First-principles data

compound; case; theory; H-Cl internuclear distance for the bond formed in going from reactants to products [angstrom]; Mayer bond order (MBO) of the H–Cl bond created during the reaction
initial complex formed between RhCl3 and PH3 in the gas phase before protolytic cleavage to Rh(PH2)Cl2 and HCl; in the singlet electronic state; ωB97X-D3(BJ); 3.11; 0.00